Formula & Case & Method & Remark & Result \\
\hline
substrate-free ZrO$_{2}$ film 7 cation layers thick, cut parallel to the (210) plane of the antipolar Pbca crystal & indices defined for lattice constants 10.1, 5.3, 5.1 Å, nothing adsorbed & one-shot HSE06 on r²SCAN+rVV10 orbitals and geometries & this method missed its lab check; the k-mesh can miss a band edge & E$_{vac}$ − E$_{VBM}$(bulk) on the side with the higher vacuum level 7.13 eV; ionization energy (IE) from the bulk VBM to the lower of the two faces' vacuum levels 7.00 eV \\
a-In-Ga-O (cation ratio In:Ga = 1:1) & O atom (of a hydroxyl; neighbours Ga at 1.90 Å (which has 4 O), In at 2.28 Å (6 O), In at 2.56 Å (7 O); H at 0.979 Å; 0.98 Å from the defect) at interstitial H (charge +1; as a hydroxyl; nearest metals Ga at 2.4 Å, In at 2.7 Å, Ga at 3.0 Å, Ga at 3.0 Å and In at 3.1 Å) & LAK with a full core hole on r²SCAN geometries & such values missed their lab check; a learned potential made the glass & O K-edge absorption onset shift relative to the same atom without the defect 1.86 eV; O K-edge XANES centroid shift (same atom, with defect minus without) 1.25 eV \\